Relaxed structures from a DFT study of an O vacancy near the interface of SiO2 on the polar faces of 4H-SiC (model 3)

They can include metastable forms and reference structures, such as a clean host or a free molecule. Learned potentials proposed many of the starting structures, and made any amorphous part.

A periodic cell (C91H8O61Si119, charge +2), relaxed in r2SCAN:
279
Lattice="11.0972 0 0 -0.4268 11.089 0 -0.2774 0.1456 26.3739" pbc="T T T"
C 8.025 0.795 0.643
C 7.116 3.769 0.642
C 4.1 4.499 0.591
C 3.273 7.488 0.559
C 0.032 0.05 0.732
C 5.019 1.53 0.684
C 1.958 2.167 0.726
C 10.125 3.01 0.71
C 1.149 5.216 0.727
C 6.303 6.713 0.738
C 5.5 9.655 0.651
C 9.288 5.965 0.76
C 0.327 8.171 0.769
C 8.505 8.981 0.791
C 2.415 10.423 0.814
Si 3.713 2.763 1.228
Si 9.754 1.264 1.259
Si 6.73 2.035 1.286
Si 0.707 3.504 1.33
Si 8.828 4.244 1.291
Si 5.833 4.987 1.28
Si 2.857 5.746 1.253
Si -0.12 6.454 1.347
Si 8.016 7.204 1.32
Si 5.005 7.949 1.275
Si 7.165 10.192 1.34
Si 4.191 10.891 1.274
Si 2.02 8.65 1.354
Si 10.216 9.443 1.392
Si 1.596 0.538 1.619
C 9.727 1.271 3.187
C 6.724 2.019 3.182
C 3.717 2.758 3.155
C 0.746 3.492 3.216
C 8.85 4.233 3.194
C 5.853 4.978 3.177
C 2.88 5.731 3.167
C -0.101 6.455 3.234
C 8.014 7.212 3.211
C 5.007 7.941 3.18
C 2.038 8.666 3.243
C 7.165 10.16 3.22
C 4.167 10.887 3.189
C 10.175 9.421 3.27
C 1.611 0.538 3.403
Si 6.299 0.296 3.836
Si 8.432 2.508 3.825
Si 5.434 3.255 3.809
Si 2.457 4.003 3.823
Si 10.556 4.735 3.849
Si 7.569 5.473 3.823
Si 4.58 6.216 3.82
Si 6.719 8.43 3.834
Si 3.343 1.046 3.88
Si 0.302 1.791 3.903
Si 1.605 6.942 3.862
Si 9.718 7.692 3.869
Si 3.742 9.167 3.851
Si 0.762 9.88 3.942
Si 8.873 10.649 3.864
C 6.304 0.286 5.733
C 8.439 2.505 5.727
C 5.444 3.249 5.711
C 2.464 3.994 5.728
C 10.575 4.732 5.745
C 7.58 5.468 5.723
C 4.589 6.21 5.72
C 6.724 8.421 5.733
C 3.741 9.166 5.749
C 3.331 1.038 5.767
C 0.323 1.781 5.782
C 1.613 6.946 5.756
C 9.722 7.688 5.762
C 0.763 9.893 5.815
C 8.871 10.64 5.758
Si 6.728 2.012 6.347
Si 5.869 4.975 6.347
Si 1.616 0.544 6.409
Si 9.717 1.276 6.385
Si 3.745 2.765 6.37
Si 0.762 3.506 6.388
Si 8.867 4.235 6.355
Si 2.893 5.713 6.375
Si -0.09 6.457 6.389
Si 8.011 7.193 6.367
Si 5.018 7.927 6.37
Si 2.047 8.661 6.412
Si 10.148 9.406 6.415
Si 7.16 10.139 6.37
Si 4.176 10.884 6.382
C 6.726 2.009 8.231
C 8.877 4.24 8.238
C 5.867 4.977 8.235
C 1.61 0.545 8.303
C 9.723 1.27 8.262
C 3.738 2.764 8.253
C 0.768 3.504 8.278
C 2.887 5.716 8.268
C -0.084 6.466 8.282
C 8.019 7.194 8.253
C 5.014 7.924 8.26
C 2.04 8.666 8.302
C 10.151 9.411 8.308
C 7.163 10.13 8.26
C 4.167 10.882 8.265
Si 7.164 3.742 8.841
Si 8.016 0.77 8.872
Si 5.011 1.524 8.88
Si 2.049 2.27 8.934
Si 10.155 2.992 8.886
Si 4.16 4.476 8.898
Si 1.189 5.228 8.926
Si 9.308 5.969 8.891
Si 6.316 6.701 8.876
Si 3.314 7.426 8.934
Si 8.452 8.905 8.933
Si 5.452 9.645 8.893
Si 2.465 10.39 8.93
Si 10.572 11.135 8.948
Si 0.338 8.185 8.96
C 8.011 0.76 10.743
C 7.168 3.746 10.703
C 5 1.525 10.763
C 2.051 2.276 10.843
C 10.156 2.982 10.765
C 4.15 4.479 10.791
C 1.181 5.231 10.825
C 9.324 5.975 10.776
C 6.325 6.706 10.753
C 3.303 7.422 10.843
C 8.465 8.896 10.848
C 5.449 9.641 10.776
C 2.46 10.395 10.823
C 0.342 8.201 10.881
C -0.532 11.144 10.86
Si 6.726 2.017 11.299
Si 8.882 4.242 11.329
Si 5.878 4.979 11.322
Si 0.744 3.507 11.441
Si 5.027 7.913 11.409
Si 7.159 10.131 11.408
Si 4.173 10.884 11.41
Si 1.613 0.549 11.475
Si 9.671 1.287 11.454
Si 3.766 2.771 11.495
Si 2.875 5.693 11.501
Si -0.083 6.471 11.49
Si 8.027 7.152 11.458
Si 2.054 8.689 11.52
Si 10.156 9.432 11.552
C 6.728 1.99 13.105
C 8.918 4.245 13.148
C 5.868 4.977 13.134
C 0.72 3.504 13.317
C 5.041 7.873 13.276
C 7.153 10.103 13.277
C 4.198 10.873 13.285
C 1.623 0.576 13.359
C 9.625 1.293 13.374
C -0.053 6.478 13.404
C 8.039 7.101 13.382
C 3.806 2.768 13.473
C 2.874 5.663 13.457
C 2.093 8.71 13.451
C 10.169 9.456 13.521
Si 6.327 0.326 13.787
Si 0.252 1.783 13.885
Si 8.288 2.653 13.887
Si 5.658 3.295 13.916
Si 10.524 4.75 13.92
Si 7.543 5.26 13.908
Si 4.643 6.134 13.883
Si 6.748 8.349 13.871
Si 3.376 1.012 13.968
Si 3.865 9.154 13.986
Si 8.781 10.661 14.04
Si 2.397 3.9 14.085
Si 1.659 6.987 14.071
Si 9.723 7.675 14.053
Si 0.833 9.985 14.133
C 7.17 3.728 15.128
O 6.428 0.549 15.396
O 0.115 1.826 15.495
O 10.224 4.802 15.54
O 4.882 5.945 15.484
H 9.703 7.629 15.533
O 6.716 8.261 15.493
O 3.467 0.821 15.586
O 4.237 9.143 15.609
O 2.061 3.599 15.707
O 1.771 7.18 15.702
O 8.444 10.703 15.665
O 1.091 10.216 15.773
H 7.173 3.726 16.213
Si 5.557 8.752 16.518
Si 7.089 11.13 16.481
Si 1.034 2.603 16.575
Si 2.486 0.127 16.683
Si 10.516 4.859 17.136
Si 4.729 6.041 17.084
Si 1.875 6.722 17.26
O 6.293 9.966 17.305
O 7.842 1.273 17.449
O 1.751 1.409 17.387
O 0.002 3.396 17.54
O 0.609 5.828 17.531
O 3.195 5.841 17.486
O 5.203 7.538 17.52
O 5.55 4.861 17.785
O 2.854 10.494 17.896
O 9.306 5.518 17.992
O 1.857 7.81 18.456
Si 7.578 1.72 18.962
O 7.067 3.248 19.087
Si 5.732 4.159 19.233
O 10.482 7.706 19.349
Si 9.54 6.36 19.395
Si 2.796 10.422 19.542
O 4.465 3.229 19.637
O 6.474 0.76 19.675
O 8.988 1.561 19.743
Si 0.898 8.195 19.729
O 8.073 6.843 19.865
O 1.319 9.766 19.92
O 3.256 0.867 20.144
O 5.938 5.336 20.32
O 10.264 5.268 20.362
O 5.723 8.005 20.398
Si 6.684 6.729 20.69
Si 3.891 2.225 20.79
Si 4.554 9.092 20.823
O 1.199 7.508 21.182
Si 6.253 0.677 21.294
Si 9.076 1.649 21.347
O 5.127 1.749 21.732
O 2.874 3.054 21.736
O 5.362 10.262 21.652
O 9.434 3.149 21.766
Si 10.282 4.516 21.787
O 3.622 8.258 21.864
O 10.171 0.644 21.976
O 7.649 1.147 21.97
O 2.834 5.719 22.069
Si 2.403 7.277 22.242
O 7.096 6.602 22.267
O 0.659 4.244 22.368
Si 2.259 4.288 22.575
O 9.509 5.468 22.817
O 8.76 9.633 23.234
Si 8.142 6.063 23.367
Si 9.519 11.051 23.409
O 2.029 7.576 23.837
O -0.111 11.009 24.101
O 2.62 4.224 24.183
O 8.66 7.282 24.288
O 7.485 5.063 24.431
Si 8.074 8.751 24.4
O 9.055 0.808 24.457
O 6.468 8.661 24.518
O 7.25 2.487 24.63
O 5.162 3.952 24.632
O 4.106 6.371 24.747
O 3.972 9.097 24.655
O 5.944 11.151 24.651
Si 3.192 7.706 25.003
Si 7.609 1.017 25.148
Si 3.863 4.788 25.076
Si 6.689 3.881 25.15
Si 5.382 9.704 25.156
Si 0.807 0.386 25.545
O 1.385 1.959 25.71
O 8.572 9.428 25.782
O 1.769 10.589 25.788
H 4.743 1.658 25.959
H 9.885 3.175 25.985
H 0.821 5.351 26.002
H 9.04 6.134 26.042
H 6.05 6.854 26.017
H 0.043 8.327 26.045

A periodic cell (C91H8O61Si119, charge +1, net moment 1 μB), relaxed in r2SCAN:
279
Lattice="11.0972 0 0 -0.4268 11.089 0 -0.2774 0.1456 26.3739" pbc="T T T"
C 4.108 4.533 0.556
C 3.212 7.518 0.565
C 11.076 0.078 0.678
C 7.979 0.798 0.66
C 4.989 1.545 0.675
C 1.919 2.209 0.717
C 10.089 3.032 0.713
C 7.106 3.771 0.707
C 1.113 5.237 0.714
C 6.268 6.726 0.733
C 0.283 8.184 0.732
C 5.472 9.649 0.653
C 9.25 5.993 0.789
C 8.389 8.964 0.755
C 2.36 10.431 0.799
Si 3.677 2.78 1.202
Si 2.823 5.756 1.238
Si 9.726 1.288 1.258
Si 6.691 2.041 1.321
Si 0.686 3.516 1.321
Si 8.82 4.26 1.333
Si 5.818 4.995 1.306
Si 4.96 7.946 1.287
Si 10.156 9.458 1.292
Si 4.127 10.912 1.266
Si -0.145 6.471 1.352
Si 7.971 7.204 1.36
Si 1.967 8.684 1.356
Si 7.123 10.201 1.381
Si 1.572 0.564 1.581
C 3.684 2.779 3.131
C 2.848 5.743 3.147
C 9.689 1.288 3.173
C 6.687 2.031 3.193
C 0.71 3.512 3.207
C 8.822 4.25 3.212
C 5.822 4.994 3.183
C -0.135 6.472 3.227
C 7.969 7.22 3.224
C 4.965 7.952 3.172
C 1.991 8.679 3.229
C 10.107 9.43 3.193
C 7.116 10.176 3.229
C 4.127 10.899 3.168
C 1.566 0.555 3.367
Si 6.256 0.312 3.845
Si 8.403 2.52 3.833
Si 5.396 3.267 3.813
Si 2.421 4.013 3.813
Si 7.54 5.48 3.842
Si 4.544 6.224 3.823
Si 6.68 8.44 3.844
Si 3.697 9.18 3.843
Si 8.838 10.664 3.849
Si 3.299 1.062 3.859
Si 0.272 1.807 3.889
Si 10.532 4.748 3.856
Si 1.572 6.954 3.854
Si 9.684 7.705 3.856
Si 0.709 9.896 3.9
C 6.267 0.303 5.726
C 3.296 1.053 5.742
C 8.407 2.518 5.723
C 5.41 3.264 5.705
C 2.432 4.007 5.713
C 10.544 4.746 5.742
C 7.548 5.479 5.727
C 4.556 6.223 5.713
C 1.582 6.955 5.742
C 9.69 7.703 5.744
C 6.689 8.434 5.727
C 3.707 9.18 5.731
C 8.84 10.654 5.737
C 0.29 1.796 5.763
C 0.722 9.906 5.774
Si 6.694 2.031 6.348
Si 5.836 4.989 6.349
Si 1.579 0.557 6.385
Si 9.686 1.291 6.375
Si 3.711 2.78 6.362
Si 0.729 3.52 6.381
Si 8.837 4.248 6.36
Si 2.858 5.725 6.37
Si -0.124 6.471 6.382
Si 7.979 7.205 6.364
Si 4.983 7.942 6.364
Si 2.007 8.675 6.39
Si 10.114 9.421 6.395
Si 7.126 10.157 6.358
Si 4.139 10.901 6.37
C 9.699 1.287 8.247
C 6.701 2.027 8.226
C 3.712 2.776 8.241
C 8.851 4.249 8.236
C 5.843 4.987 8.229
C 7.994 7.204 8.242
C 4.989 7.935 8.246
C 7.136 10.148 8.235
C 4.14 10.895 8.245
C 1.585 0.554 8.275
C 0.739 3.514 8.267
C 2.861 5.722 8.258
C -0.112 6.473 8.269
C 2.013 8.675 8.277
C 10.128 9.422 8.276
Si 7.139 3.762 8.849
Si 10.97 0.059 8.917
Si 7.992 0.788 8.855
Si 4.985 1.539 8.864
Si 2.019 2.283 8.913
Si 10.125 3.009 8.889
Si 4.139 4.492 8.894
Si 1.16 5.236 8.916
Si 9.278 5.977 8.89
Si 6.288 6.711 8.872
Si 3.287 7.437 8.912
Si 0.308 8.194 8.934
Si 8.425 8.924 8.9
Si 5.426 9.661 8.87
Si 2.438 10.401 8.901
C 7.997 0.777 10.722
C 4.983 1.533 10.743
C 7.153 3.764 10.713
C 6.302 6.712 10.746
C 10.973 0.063 10.824
C 2.031 2.283 10.822
C 10.133 3.001 10.776
C 4.144 4.49 10.79
C 1.162 5.232 10.82
C 9.3 5.979 10.773
C 3.288 7.423 10.818
C 8.444 8.918 10.79
C 5.432 9.652 10.752
C 2.444 10.397 10.794
C 0.322 8.2 10.853
Si 6.714 2.027 11.277
Si 1.595 0.549 11.419
Si 9.662 1.294 11.433
Si 0.728 3.506 11.435
Si 8.861 4.255 11.377
Si 5.877 4.987 11.361
Si 8.012 7.179 11.43
Si 5.014 7.919 11.381
Si 7.15 10.145 11.364
Si 4.162 10.889 11.374
Si 3.752 2.779 11.46
Si 2.861 5.69 11.478
Si -0.108 6.468 11.471
Si 2.041 8.68 11.468
Si 10.132 9.432 11.489
C 6.714 1.999 13.073
C 8.901 4.258 13.211
C 5.861 4.986 13.185
C 7.139 10.128 13.233
C 1.609 0.56 13.31
C 0.717 3.494 13.341
C 8.024 7.164 13.295
C 5.022 7.894 13.253
C 4.184 10.881 13.266
C 9.626 1.294 13.361
C 3.788 2.771 13.426
C 2.856 5.661 13.446
C -0.076 6.475 13.395
C 2.085 8.691 13.404
C 10.154 9.45 13.457
Si 6.328 0.342 13.748
Si 6.75 8.369 13.803
Si 3.359 1.029 13.861
Si 0.249 1.76 13.855
Si 8.261 2.641 13.908
Si 5.662 3.281 13.929
Si 10.518 4.747 13.927
Si 4.628 6.152 13.855
Si 3.855 9.158 13.946
Si 1.635 6.971 14.029
Si 9.68 7.675 13.99
Si 0.806 9.943 13.989
Si 8.781 10.657 13.97
Si 2.408 3.882 14.053
Si 7.538 5.291 14.062
C 7.12 3.572 15.159
O 6.432 0.519 15.374
O 6.693 8.332 15.436
O 3.391 0.909 15.529
O 0.218 1.709 15.507
O 4.75 6.07 15.481
H 9.653 7.641 15.477
O 10.384 4.772 15.6
O 4.19 9.197 15.616
O 8.48 10.677 15.614
O 2.131 3.506 15.743
O 1.739 7.155 15.681
O 1.095 10.097 15.672
H 7.149 3.638 16.237
Si 7.137 11.128 16.417
Si 5.568 8.818 16.478
Si 2.11 11.05 16.458
Si 1.067 2.557 16.555
Si 4.738 6.159 17.066
Si 10.658 4.844 17.178
Si 1.889 6.831 17.25
O 6.324 10.007 17.288
O 7.988 1.239 17.412
O 1.632 1.166 17.482
O 5.281 7.619 17.529
O 0.139 3.358 17.599
O 0.716 5.84 17.65
O 3.235 6.038 17.616
O 5.562 4.92 17.674
O 2.799 10.598 17.867
O 9.473 5.428 18.132
O 1.777 8.075 18.301
Si 2.188 0.256 18.893
Si 7.66 1.73 18.884
O 7.099 3.247 18.95
Si 5.779 4.167 19.064
O 4.535 3.19 19.436
Si 9.782 6.278 19.502
O 10.577 7.715 19.481
O 0.82 10.176 19.51
O 6.59 0.717 19.59
Si 0.905 8.502 19.595
O 9.026 1.717 19.766
O 2.717 1.325 19.949
O 8.316 6.608 20.089
O 5.946 5.324 20.196
O 10.599 5.272 20.495
Si 3.833 2.339 20.613
Si 7.008 6.266 20.942
O 1.577 8.165 21.058
Si 6.265 0.657 21.173
O 4.869 1.413 21.438
Si 9.005 1.803 21.373
O 6.409 7.698 21.412
O 3.193 3.362 21.654
O 5.691 10.222 21.699
O 7.497 1.439 21.899
O 9.48 3.259 21.864
Si 10.519 4.498 21.904
O 9.995 0.679 21.979
O 2.62 5.937 22.01
O 3.971 8.236 22.145
Si 2.493 7.536 22.247
Si 5.487 8.722 22.206
O 7.412 5.469 22.288
O 0.853 4 22.414
Si 2.401 4.423 22.56
O 9.968 5.538 23.023
O 8.762 9.599 23.223
Si 9.437 11.076 23.419
Si 8.444 5.692 23.489
O 1.97 7.787 23.8
O 6.191 8.758 23.83
O 2.868 4.31 24.112
O 8.308 7.178 24.097
O -0.188 11.079 24.071
Si 7.868 8.682 24.19
O 8.915 0.796 24.433
O 5.465 4.476 24.594
O 5.887 11.128 24.624
O 6.956 2.415 24.673
O 8.109 4.687 24.677
O 4.037 6.556 24.714
O 3.871 9.215 24.683
Si 4.003 4.962 25.084
Si 3.067 7.823 25.051
Si 7.511 1.013 25.199
Si 5.273 9.77 25.197
Si 6.819 3.895 25.251
Si 0.784 0.445 25.52
O 1.329 2.013 25.658
O 7.87 9.271 25.674
O 1.693 10.578 25.743
H 4.731 1.681 25.95
H 9.842 3.219 25.991
H 0.776 5.369 25.989
H 6.024 6.855 26.01
H 0.048 8.303 26.008
H 9.002 6.153 26.076

A periodic cell (C91H8O61Si119, charge +1, net moment 1 μB), relaxed in r2SCAN:
279
Lattice="11.0972 0 0 -0.4268 11.089 0 -0.2774 0.1456 26.3739" pbc="T T T"
C 4.113 4.535 0.559
C 3.244 7.527 0.562
C 0.013 0.079 0.729
C 8.006 0.812 0.658
C 5.011 1.551 0.682
C 1.941 2.212 0.733
C 10.11 3.036 0.721
C 7.122 3.785 0.685
C 1.134 5.245 0.728
C 6.293 6.732 0.744
C 5.49 9.666 0.658
C 9.28 5.992 0.795
C 0.311 8.196 0.781
C 8.488 9.004 0.807
C 2.388 10.438 0.817
Si 3.7 2.784 1.203
Si 2.847 5.771 1.233
Si 9.749 1.287 1.26
Si 6.717 2.049 1.305
Si 0.708 3.521 1.323
Si 8.835 4.265 1.322
Si 5.835 5.006 1.292
Si 8.01 7.227 1.338
Si 4.99 7.965 1.28
Si 4.167 10.908 1.259
Si -0.122 6.48 1.362
Si 2.004 8.687 1.363
Si 10.208 9.47 1.391
Si 7.154 10.205 1.355
Si 1.604 0.571 1.6
C 3.71 2.783 3.142
C 9.713 1.292 3.189
C 6.712 2.037 3.193
C 0.733 3.516 3.218
C 8.843 4.253 3.214
C 5.844 4.998 3.183
C 2.872 5.749 3.155
C -0.109 6.475 3.245
C 8.001 7.232 3.224
C 4.994 7.957 3.182
C 2.024 8.684 3.25
C 7.15 10.178 3.229
C 4.153 10.905 3.18
C 10.161 9.442 3.271
C 1.599 0.561 3.393
Si 6.286 0.312 3.836
Si 8.426 2.523 3.829
Si 5.423 3.272 3.807
Si 2.447 4.018 3.81
Si 7.563 5.489 3.829
Si 4.569 6.231 3.817
Si 6.708 8.447 3.836
Si 3.729 9.185 3.846
Si 3.331 1.066 3.865
Si 0.297 1.809 3.893
Si 10.554 4.751 3.853
Si 1.599 6.959 3.857
Si 9.713 7.711 3.869
Si 0.753 9.903 3.932
Si 8.865 10.668 3.861
C 6.293 0.303 5.733
C 8.429 2.519 5.732
C 5.434 3.265 5.712
C 2.455 4.008 5.721
C 7.57 5.482 5.73
C 4.578 6.224 5.72
C 6.713 8.436 5.735
C 3.732 9.182 5.746
C 3.321 1.055 5.758
C 0.312 1.796 5.777
C 10.565 4.747 5.751
C 1.605 6.958 5.755
C 9.712 7.702 5.764
C 0.753 9.909 5.809
C 8.861 10.656 5.758
Si 6.716 2.03 6.343
Si 5.858 4.991 6.342
Si 1.604 0.561 6.393
Si 9.706 1.292 6.377
Si 3.734 2.781 6.359
Si 0.751 3.52 6.377
Si 8.857 4.249 6.353
Si 2.88 5.726 6.366
Si -0.101 6.47 6.382
Si 8 7.206 6.361
Si 5.007 7.943 6.361
Si 2.035 8.675 6.398
Si 10.136 9.422 6.403
Si 7.149 10.156 6.362
Si 4.164 10.902 6.37
C 6.72 2.021 8.233
C 3.731 2.773 8.248
C 8.87 4.247 8.242
C 5.861 4.986 8.236
C 1.603 0.554 8.294
C 9.715 1.282 8.259
C 0.76 3.512 8.275
C 2.879 5.721 8.264
C -0.092 6.471 8.28
C 8.011 7.202 8.25
C 5.008 7.933 8.256
C 2.034 8.672 8.293
C 10.143 9.419 8.299
C 7.154 10.143 8.255
C 4.161 10.893 8.258
Si 7.155 3.755 8.837
Si 10.987 0.056 8.923
Si 8.008 0.783 8.859
Si 5.003 1.536 8.865
Si 2.039 2.281 8.914
Si 10.147 3.003 8.879
Si 4.152 4.488 8.884
Si 1.179 5.234 8.914
Si 9.297 5.978 8.881
Si 6.306 6.711 8.866
Si 3.306 7.433 8.913
Si 0.327 8.191 8.937
Si 8.44 8.914 8.911
Si 5.443 9.657 8.876
Si 2.457 10.399 8.905
C 8.008 0.768 10.739
C 7.165 3.755 10.71
C 4.998 1.53 10.756
C 2.047 2.278 10.834
C 10.154 2.989 10.77
C 4.148 4.483 10.787
C 1.176 5.227 10.828
C 9.317 5.977 10.774
C 6.316 6.71 10.752
C 3.303 7.417 10.83
C 8.453 8.898 10.83
C 5.444 9.646 10.767
C 2.459 10.393 10.806
C -0.54 11.145 10.842
C 0.337 8.196 10.864
Si 6.727 2.02 11.282
Si 8.885 4.243 11.326
Si 5.875 4.983 11.317
Si 1.61 0.544 11.424
Si 9.674 1.288 11.432
Si 0.746 3.501 11.433
Si 8.022 7.154 11.437
Si 5.024 7.915 11.387
Si 7.157 10.135 11.379
Si 4.174 10.885 11.381
Si 3.765 2.773 11.459
Si 2.873 5.687 11.481
Si -0.088 6.466 11.469
Si 2.056 8.677 11.472
Si 10.148 9.424 11.499
C 6.726 2 13.096
C 5.857 4.988 13.143
C 8.92 4.253 13.159
C 1.62 0.557 13.316
C 0.726 3.488 13.343
C 5.03 7.884 13.268
C 7.147 10.111 13.256
C 4.197 10.88 13.278
C 9.63 1.295 13.379
C -0.063 6.468 13.399
C 8.025 7.109 13.374
C 2.094 8.69 13.408
C 3.805 2.771 13.453
C 2.867 5.654 13.466
C 10.158 9.441 13.469
Si 6.337 0.335 13.765
Si 6.742 8.359 13.842
Si 3.368 1.021 13.883
Si 0.264 1.754 13.864
Si 8.29 2.651 13.874
Si 5.66 3.297 13.9
Si 10.533 4.739 13.917
Si 7.54 5.266 13.896
Si 4.632 6.147 13.875
Si 1.647 6.974 14.042
Si 9.714 7.668 14.022
Si 3.859 9.156 13.953
Si 0.816 9.939 14
Si 8.788 10.648 13.992
Si 2.411 3.879 14.077
C 7.168 3.725 15.125
O 6.461 0.561 15.383
O 3.393 0.891 15.547
O 0.221 1.694 15.507
O 4.821 6.02 15.497
H 9.702 7.644 15.507
O 6.688 8.3 15.47
O 10.312 4.751 15.572
O 4.196 9.198 15.614
O 8.48 10.658 15.629
O 1.73 7.18 15.685
O 1.086 10.098 15.675
O 2.119 3.494 15.753
H 7.176 3.72 16.21
Si 7.142 11.123 16.437
Si 5.551 8.81 16.499
Si 2.089 11.051 16.482
Si 1.058 2.539 16.572
Si 4.718 6.145 17.091
Si 10.607 4.817 17.157
Si 1.846 6.822 17.257
O 6.311 10.004 17.287
O 7.991 1.232 17.415
O 1.623 1.159 17.487
O 5.236 7.619 17.538
O 0.093 3.337 17.576
O 0.679 5.805 17.587
O 3.2 6.023 17.578
O 5.545 4.952 17.762
O 2.758 10.561 17.88
O 9.407 5.402 18.072
O 1.711 8.029 18.337
Si 2.148 0.204 18.924
Si 7.618 1.704 18.893
O 7.054 3.215 18.901
Si 5.738 4.119 19.123
O 4.455 3.166 19.422
O 10.455 7.673 19.394
Si 9.693 6.218 19.477
O 0.733 10.14 19.481
O 6.503 0.727 19.562
Si 0.773 8.459 19.597
O 8.976 1.653 19.771
O 2.679 1.27 19.972
O 8.234 6.496 20.074
O 5.949 5.144 20.348
O 10.558 5.195 20.408
Si 3.759 2.341 20.631
O 6.084 7.771 20.751
Si 6.854 6.373 20.885
Si 4.877 8.827 20.949
O 1.323 8.115 21.089
Si 6.184 0.632 21.159
Si 8.948 1.753 21.385
O 4.838 1.478 21.456
O 3.04 3.353 21.626
O 5.524 10.188 21.601
O 9.326 3.258 21.809
O 7.452 1.337 21.893
Si 10.395 4.471 21.852
O 3.782 8.169 21.947
O 10.005 0.704 21.998
O 2.408 5.902 22.016
Si 2.332 7.508 22.231
O 7.184 6.066 22.431
O 0.696 3.957 22.453
Si 2.251 4.39 22.579
O 9.798 5.58 22.849
O 8.701 9.662 23.26
Si 9.435 11.098 23.447
Si 8.37 5.905 23.498
O 1.946 7.808 23.808
O 2.779 4.283 24.113
O -0.181 11.081 24.093
O 8.632 7.274 24.288
O 8.961 0.903 24.436
Si 8.024 8.738 24.41
O 6.416 8.613 24.499
O 5.381 4.385 24.58
O 7.988 4.794 24.584
O 5.948 11.101 24.633
O 6.976 2.43 24.67
O 3.988 6.513 24.692
O 3.929 9.194 24.654
Si 3.1 7.84 25.015
Si 3.945 4.932 25.065
Si 7.532 1.021 25.184
Si 6.788 3.915 25.213
Si 5.368 9.689 25.177
Si 0.792 0.426 25.545
O 1.344 1.997 25.685
O 8.51 9.441 25.775
O 1.709 10.568 25.765
H 4.753 1.677 25.957
H 9.863 3.212 25.996
H 0.791 5.383 26.003
H 6.038 6.877 26.022
H 9.045 6.149 26.083
H 0.033 8.35 26.057
